Q: What does rev-vdW-DF2 give for the reaction CHC* → CH* + C* on Si-terminated C54-TiSi<sub>2</sub>(111) (remark: not checked against measurements; the surface itself rearranges)?
A: The ΔE<sub>rxn</sub> (species adsorbed separately) is -0.26 eV.